Calculated properties

According to r2SCAN+rVV10, the reaction [C2H3O2]* + WCl5 → Cl* + [C2H3O2]WCl4 at a full inhibitor layer of acetic acid (bound by AcOH + NH2* → C2H3O2* + NH3; 4.3 per nm²), less one molecule per cell, on amorphous Si3N4 with 4.3 NH2 and 4.3 NH per nm² (1.16 nm² cell) (remark: one patch of a glass that a learned potential made; the slab has a lower form) has a reacting W-O distance at the transition state of 2.10 Å, a reacting Cl-Si distance at the transition state of 2.81 Å, a reacting W-Cl distance at the transition state of 2.32 Å and a reacting O-Si distance at the transition state of 2.41 Å.
At the r2SCAN+rVV10 level, the reaction [C2H3O2]* + WF6 → F* + [C2H3O2]WF5* at a full inhibitor layer of acetic acid (bound by AcOH + OH* → C2H3O2* + H2O; 5.4 per nm²) on amorphous Al2O3 with 7.2×10¹⁴ OH/cm² (1.11 nm² supercell) (remark: an unconfirmed saddle; one patch of a glass that a learned potential made; other bonds change too; the reference layer relaxed to a lower form; the slab has a lower form) shows a reacting W-O distance at the transition state of 1.98 Å, a reacting F-Al distance at the transition state of 1.83 Å, a reacting W-F distance at the transition state of 2.35 Å and a reacting O-Al distance at the transition state of 3.40 Å.